Sr3PbTe4 [Pmmm]
functional: GGA-PBEsol
remark: without LO-TO splitting
highest-frequency Γ mode without LO–TO splitting: 134 cm-1